| Compound | Space group | Theory | Remark | Energy of formation [eV per atom] |
|---|---|---|---|---|
| Zr$_{2}$IrAuSn$_{2}$ | R3m | PBE | doubtful: it includes the strain energy of another functional's geometry | -0.7 |